First-principles data

formula, symmetry, case, functional, remark, result
orthorhombic TiSi2, "Cmcm, no. 63", "germanium-for-silicon substitution, lowest-energy inequivalent site, rich limits bounded by the elemental phases or spontaneous vacancy formation, competing compounds not considered", optB86b-vdW on r2SCAN geometries, not checked against measurements, "solution energy of Ge under Ti-rich conditions, relative to bulk Ge -0.58 eV; solution energy of Ge under Si-rich conditions, relative to bulk Ge 0.26 eV"
tetragonal Mo2N, "I41/amd, no. 141", interstitial sodium, r2SCAN, "not checked against measurements; the host's order may not be its lowest; the perfect host can distort, which makes this less sure; the ideal crystal is unstable in this method", "dissolution energy of Na, referenced to bulk Na 6.27 eV"